DFT results

GaSb [F-43m, #216], Sb-site Ge at the 90° Ga-core Shockley partial, Burgers vector 1/6⟨112⟩, line along ⟨110⟩, glide plane (111), core structure: glide set, with the double-period reconstruction, one defect per 17.3 Å of line by r2SCAN -> distance from Ge to its nearest atom (in the bulk, charge -1) 2.46 Å, Löwdin charge of Ge (in the bulk, charge -1) -0.10 e
amorphous Ga-Zn mixed oxide with a molar Ga-to-Zn ratio of 1:2, O atom (neighbours Zn at 1.93 Å (which has 4 O), Zn at 2.02 Å (4 O), Zn at 2.04 Å (4 O), Ga at 2.11 Å (5 O)), quench 7, defect-free, rearranged to lower energy, 1 eV broadening, energies calibrated to expt. ZnO peak by r²SCAN with a full core hole (remark: not checked against measurements; a learned potential made the glass) -> peak cross-section of the O K-edge absorption (1st of 4 peaks) 0.86 Mb, peak cross-section of the O K-edge absorption (2nd of 4 peaks) 0.81 Mb, peak cross-section of the O K-edge absorption (3rd of 4 peaks) 0.74 Mb, peak cross-section of the O K-edge absorption (4th of 4 peaks) 0.58 Mb
AlRh [Pm-3m, #221], Ga diffusion via vacancies, Rh-substitutional, in a pair with V_Rh, rich limits at Δμi = 0 or zero vacancy formation energy, whichever is reached first, without other compounds by RPBE on r²SCAN geometries (remark: the same calculation in r2SCAN missed its lab check; an upper bound; diffusion in real samples may be far faster) -> activation energy of diffusion with equilibrium vacancies (Rh-rich) 4.49 eV, activation energy of diffusion with equilibrium vacancies (Al-rich) 2.90 eV
InAs [F-43m, #216], [210] tensile deformation with full transverse and shear relaxation by r2SCAN (remark: not checked against measurements) -> engineering tensile strain at the peak stress 24 %
clean Ir(111), band of the rock of CH3 bonded to Si (mixed with the antisymmetric Si-C stretch of CH3 bonded to Si; the 2nd highest in wavenumber of 3 such; 2 modes per cell) at the reacting site before the step Cl* + SiMe3* → SiMe3Cl (earlier: SiMe3Cl dissociates at its bond to Cl), simulation cell of 1.0 nm² by rev-vdW-DF2 (remark: such values missed their lab check in r2SCAN+rVV10) -> harmonic wavenumber (intensity-weighted mean) 713 cm-1
C-site O near the boundary between SiO2 and polar-face 4H-SiC, 0.5 Å deep in 4H-SiC from interface 1, SiO2 on the (0001) Si face, 4-fold Si-coordinated site by HSE06 (remark: one site in one model; its depth differs with its charge; this method missed its lab check; includes rebonding) -> vertical level above valence band of 4H-SiC (charge 0 to +1) 0.12 eV, relaxation energy after the vertical transition (charge 0 to +1) 1.85 eV, mass-weighted displacement ΔQ between the charge states (+1/0) 7.4 amu^½ Å
amorphous Ga-Zn oxide (Ga:Zn = 2:1), O atom (bonded to 2 Ga and 2 Zn; 2.76 Å from the defect) at interstitial H (charge -1; as a hydroxyl; nearest metals Ga at 2.4 Å, Zn at 2.7 Å, Ga at 2.8 Å, Ga at 3.0 Å and Ga at 3.0 Å) by r2SCAN (remark: not checked against measurements; a learned potential made the glass; metals trap two of the electrons; without the cell's charged background, about 0.2 eV higher per unit of positive charge; with the core hole its sign may differ) -> initial-state O 1s binding-energy shift (relative to its element's mean in the defect-free film) -0.10 eV, initial-state O 1s binding-energy shift (relative to the same atom without the defect) 0.08 eV
hydroxylated rutile SnO2(110) with 4.7 terminal and 4.7 bridging OH groups per nm², reaction O-H* + SiH3(NiPr2) → O-SiH3* + HNiPr2 (first ligand exchange), surface supercell of 1.29 nm² by HSE06-D3(BJ)//r²SCAN+rVV10 (remark: r2SCAN+rVV10 missed its lab check on barriers; a higher saddle may lie on the way; a lower path may exist; other bonds change too; sensitive to the slab's thickness) -> activation barrier (from the adsorbed state) 0.22 eV, transition-state energy (relative to the separated reactants) -0.45 eV, overall barrier (largest rise from any state to a later one, desorption included) 0.22 eV
W [Pm-3n], Pd on W's site, the lowest of the inequivalent sites by r2SCAN -> Bader charge of Pd -1.04 e, magnetic moment of Pd 0 μB, relaxation volume -2.4 Å³, shortest Pd-W distance 2.82 Å
HfO2 (amorphous, 6.7 surface OH per nm²), surface O atom (bonded to 2 Hf, and to Hf of the adsorbate; 1.5 Å below the adsorbate-free surface's top heavy atom) beside the adsorbed product of the step O-H* + O-Hf(C5H5)(NMe2)2* → (O)2Hf(C5H5)(NMe2)* + HNMe2 (earlier: HfCp(NMe2)3 binds at O-H and loses NMe2 as HNMe2), adsorption density 0.84 nm⁻² by PBEsol ΔSCF on r²SCAN+rVV10 geometries (remark: its lab check passed, but had no case like this; one small patch, and a learned potential made the glass; the product may have lower forms) -> core-level O 1s binding energy (from the vacuum level of the adsorbate-free surface, calibrated to one measured line) 534.71 eV, core-level O 1s binding-energy shift (relative to the substrate's own line) 0.20 eV
polar Pca2₁ phase of HfO2 with 3.12 cat.% Sc and H on 1.56% of anion sites, zero external stress, single Hf31ScO63H SQS cell, concerted ferroelectric switching via tetragonal geometry by PBEsol (remark: not checked against measurements) -> switching barrier 76.6 meV per formula unit, energy of the reversed state relative to the start, with the dopants left in place 2.8 meV per formula unit, spontaneous polarization (half the charge switched along c) 53.2 μC/cm²
interstitially incorporated O2 molecule in amorphous gallium-zinc oxide (Ga:Zn molar ratio of 1:1), adjacent to a void, where the 0 charge state is a spin-triplet O2 molecule with one O coordinated to Zn at 2.36 Å and the other to no cation, EF at the conduction band edge, with respect to gaseous O2 by DD-PBE0 (remark: a learned potential made the glass; not checked against measurements, and a related check on crystals missed; without dispersion; one site in one model) -> formation energy (charge 0) 0.85 eV, formation energy (charge -1) -0.74 eV, formation energy (charge -2) -2.07 eV
AlN, Be–B complex (Be_{Al}–B_{Al}), charge 0, spin 1/2, about C1 symmetry, nucleus: N with 1 B at 1.67 Å and 3 Al at 1.93 to 1.94 Å, 2.5 Å from the atom with the most spin by HSE06 -> isotropic ¹⁴N hyperfine coupling a 15.4 MHz, axial ¹⁴N hyperfine coupling b (A∥ = a + 2b) 4.71 MHz, quadrupole coupling eQVzz/h of ¹⁴N 1.58 MHz, field-gradient asymmetry η 0.22, net spin on the atom (in its Voronoi cell) 0.086 electrons, net s spin on the atom (in its PAW sphere) 0.006 electrons
the aqueous oxidation of the Si-Si bond of SiH(SiH3)(OH)-SiH3 (a cluster model of silicon) by H2SO5, 3 further explicit waters, etchant at 1 mol/L, its parts already together, multistep oxidation by LC-ωPBE-D3(BJ)/SMD//B3LYP-D4 (remark: this method missed its lab check; the change with temperature is unreliable) -> log10 of the Eyring rate per bond in s⁻¹ (80 °C, 1 mol/L of preassociated etchant) -4.8, log10 of the Eyring rate per bond in s⁻¹ (130 °C, 1 mol/L of preassociated etchant) -3.7
a-SiO2 terminated by OH at an areal density of 4.1 nm⁻², band of the rock of CH3 bonded to C (mixed with the N-C stretch of CH2 bonded to C and N; C-C stretch of CH3 bonded to C; the lower in wavenumber of 2 such; one mode per cell) at the reacting site before the step O-H* + (O)2Hf(NEtMe)2* → (O)3Hf(NEtMe)* + HNEtMe (earlier: Hf(NEtMe)4 binds at O-H and loses NEtMe as HNEtMe, then the grafted group loses NEtMe as HNEtMe to another O-H), simulation cell of 1.5 nm² by rev-vdW-DF2 (remark: such values missed their lab check in r2SCAN+rVV10; one small patch, and a learned potential made the glass) -> harmonic wavenumber 864 cm-1
transition state of the gas-phase ligand exchange Ta((CH3)3CN)(N(CH3)2)3 + SiH2Cl2 → Ta((CH3)3CN)(N(CH3)2)2Cl + SiH2ClN(CH3)2, reaction step 1 of 2 on the singlet potential energy surface by ωB97X-D3(BJ) -> magnitude of the imaginary frequency 61 cm-1, total Hirshfeld charge on the first reactant's atoms 0.10 e
α-Al2O3(0001) surface with 15.3 nm⁻² bridging OH groups, one impact of a neutral 25 eV Ar atom, normal incidence aimed 1.44 Å from H and 0.95 Å from O, the first 0.8 Å above the top and the second at the top, slab at 0 K, host's highest atom as depth zero with negative values above it by r²SCAN molecular dynamics (remark: the total energy wasn't well conserved; one trajectory, not a mean) -> kinetic energy of the projectile (at 37.4 fs) 5.11 eV, kinetic energy of the projectile (at 52.4 fs) 2.30 eV, kinetic energy of the projectile (at 128 fs) 1.20 eV, kinetic energy of the projectile (at 168.7 fs) 2.87 eV, kinetic energy of the projectile (at 197 fs) 4.44 eV, kinetic energy of the projectile (at 224.6 fs) 4.57 eV
amorphous indium gallium zinc oxide with an atomic ratio of In:Ga:Zn = 1:1:4, hydroxyl's O at interstitial H (charge -1; with two electrons trapped on metals) by LAK ΔSCF on r²SCAN geometries (remark: a learned potential made the glass; without the cell's charged background, about 0.2 eV higher per unit of positive charge; most sites may ionize in a larger cell; some sites aren't minima in HSE06; some sites include a lasting rearrangement of the glass; most sites are probably less stable than at charge +1) -> core-level O 1s binding-energy shift (relative to its element's mean in the defect-free film, mean over 26 sites) 1.16 eV, core-level O 1s binding-energy shift (relative to its element's mean in the defect-free film, lowest of 26 sites) 0.35 eV, core-level O 1s binding-energy shift (relative to its element's mean in the defect-free film, highest of 26 sites) 2.43 eV, core-level O 1s binding-energy shift (relative to its element's mean in the defect-free film, mean over the 5 sites where it's bonded to 1 Ga and 2 Zn) 1.46 eV, core-level O 1s binding-energy shift (relative to its element's mean in the defect-free film, mean over the 3 sites where it's bonded to 1 In and 1 Zn) 0.76 eV, core-level O 1s binding-energy shift (relative to its element's mean in the defect-free film, mean over the 4 sites where it's bonded to 1 In and 2 Zn) 0.81 eV
Hf_1 on Mg(0001) by transition-state theory on RPBE with r²SCAN+rVV10's prefactor (remark: the same calculation in r2SCAN+rVV10 missed its lab check on barriers; the adatom is partly embedded, or the surface buckles under it; only a scale, as the barrier is under 3 kT) -> rate per path of hopping in the easiest direction (25 °C) 7.1e+10 s⁻¹, rate per path of hopping in the easiest direction (100 °C) 1.2e+11 s⁻¹, rate per path of hopping in the easiest direction (250 °C) 2.3e+11 s⁻¹, rate per path of hopping in the easiest direction (400 °C) 3.3e+11 s⁻¹
one-layer AgAlP2S6 sheet adopting the CuInP2S6 structure, undisplaced configuration, lattice relaxed independently by PBEsol (remark: not checked against measurements; it has no polar well) -> energy relative to the polar form 0.0 meV per 10-atom cell
BP–MoSSe bilayer in AbA Ac stacking, with BP on the Se face of MoSSe (S-Mo-Se from the bottom), stacking listed bottom to top, anions in uppercase, layers strained to a common in-plane lattice constant by LDA (remark: not checked against measurements) -> energy relative to AbA Ba stacking 26.59 meV per unit cell, interlayer spacing between the facing atomic planes 3.722 Å, electrostatic potential step (vacuum above minus below) 826.9 mV
RuSi [Pm-3m, #221], In diffusion via vacancies, substitutional on the Si site, paired with V_Si by optB86b-vdW on r²SCAN geometries (remark: not checked against measurements) -> solute-vacancy binding energy (positive if they attract) 0.16 eV
V_O + F near the interface of a-HfO2 on a-SiO2, 1.5 Å into the a-SiO2 from interface 1 by HISS (remark: one site in one model; not checked against measurements) -> passivation reaction energy (negative if exothermic) exchanging atoms with F2 molecules (Fermi level at mid-gap of amorphous HfO2) -5.03 eV, passivation reaction energy (negative if exothermic) from HF, releasing 1/2 H2 (Fermi level at mid-gap of amorphous HfO2) -1.99 eV
reaction HI* → H* + I* on Ru(0001) precovered with 1.9 (MeCp) per nm², A = 1.59 nm² by RPBE//rev-vdW-DF2 -> activation barrier from the adsorbed reactant 0.23 eV, reverse activation barrier from the separately adsorbed products 2.47 eV
β-phase Si3N4(0001) with mixed surface termination, 6.0 NH2 plus 6.0 NH per nm², etch step (*N)2SiF2 + H(g) → (*N)SiF2• + *NH (H• breaking the Si-N back bond, from the N side; once the site has reacted with 1 HF; the site also has a dative bond to *NH2), cell area 1.50 nm² by RPBE//r²SCAN+rVV10 (remark: r2SCAN+rVV10 missed its lab check on barriers; semilocal DFT tends to lower or remove radicals' barriers) -> activation barrier (from the adsorbed state) 0.57 eV
GaN, Mn–Cd complex (Mn_{Ga}–Cd_{Ga}), charge +1, spin 1, about Cs symmetry, nucleus: Ga with 4 N at 1.93 to 2.04 Å, 3.18 Å from the atom with the most spin by HSE06 (remark: the isotropic part lacks core polarization) -> principal ⁶⁹Ga hyperfine value (smallest in size) 23.2 MHz, principal ⁶⁹Ga hyperfine value (middle in size) 23.4 MHz, principal ⁶⁹Ga hyperfine value (largest in size) 27.6 MHz
Al(N(CH3)2)3(ads) + CuCl(ads) → Al(N(CH3)2)3Cl(ads) + Cu(ads) on θ-CuAl2(101) with mixed Al/Cu termination by harmonic transition-state theory on r²SCAN+rVV10//rev-vdW-DF2 (remark: the same calculation in rev-vdW-DF2 missed its lab check on barriers; the surface itself rearranges) -> log10 of the forward rate constant in s⁻¹ (200 °C, per site at unit coverages) -2.7, log10 of the forward rate constant in s⁻¹ (300 °C, per site at unit coverages) -0.2, log10 of the forward rate constant in s⁻¹ (400 °C, per site at unit coverages) 1.6, log10 of the backward rate constant in s⁻¹ (300 °C, per site at unit coverages) 1.5
polar Pca2_1 Hf0.5Zr0.5O2(001) slab between the N faces of two TiN(111) electrodes shorted together, 8 cation planes thick, ordered alloy, rock-salt TiN strained to fit the film, abrupt single-domain model, polarization counted from cubic fluorite, with 1/2 O added and 1/2 H added for each outermost cation at its top interface, polarized toward the top interface by PBEsol on r²SCAN+rVV10 geometries (remark: not checked against measurements; an electrode reconstructed) -> out-of-plane electric field in the film (negative if it opposes the polarization) 1.4 MV/cm
Co_3 cluster on the clean wurtzite ZnO(10-10) surface, lowest-energy isomer identified, without surface reaction by PBEsol (remark: the same calculation in r2SCAN+rVV10 missed its lab check; rests on an intact structure that is metastable against reacting with the surface) -> binding energy per atom against isolated adatoms (positive if bound) 0.70 eV, energy to detach one atom as an isolated adatom 1.30 eV, energy per atom relative to the bulk metal 2.08 eV, binding energy per atom against free atoms (positive if bound) 3.74 eV
intermediate IM2 in the attack of HF on SiF3-Ge(GeH3)3 (a molecular model of SiGe) leading to Si–Ge cleavage in water, 3 further explicit waters, etchant at 1 mol/L, associative path; at this point: with the bond broken and a new group on the center by B3LYP-D4/C-PCM -> Si-Ge distance (bond to the leaving group) 4.154 Å
initially unpassivated InP(110) with bromine adsorbed to an areal density of 16.3 atoms/nm², removal of one surface atom as InBr2(g), cell area 1.47 nm² by rev-vdW-DF2//r²SCAN+rVV10 (remark: not checked against measurements; a lower structure may exist; a rebuilt layer, which a real surface needn't reach; an upper bound) -> removal energy (at the easiest site found, with any ligands taken from the surface) 2.63 eV
TiRu [Pm-3m, #221], bound O–vacancy pair, with the vacancy on the Ru site,, O adjacent to 1 Ru and 4 Ti, including the cost of creating the Ru vacancy, relative to gas-phase O2 and pure ruthenium by r²SCAN+rVV10 on rescaled r²SCAN geometries (remark: not checked against measurements) -> solution energy (without zero-point energy) -1.27 eV, solution energy (with zero-point energy from r2SCAN) -1.23 eV